Calculated properties

PBEsol predicts that a neutral In vacancy in InAlP2 (P-4m2) (32-atom cell) has a mean radial shift ⟨Δr⟩ of the defect's first neighbours (negative if inward) of -0.247 Å and a largest displacement of a host atom of 0.329 Å.
PBE gives ordered Sn0.25Ge0.5Si0.25O2 (P2) a V/N of 10 Å^3/atom.
PBE predicts that the (11-20) surface of CoFe (R-3m) (5.1 Å film) has a surface formation energy of 2.4 J m-2.
PBE gives W2GeSi3 (Amm2) a density of states within about 0.4 eV of the Fermi energy of 0.159 states/eV per atom.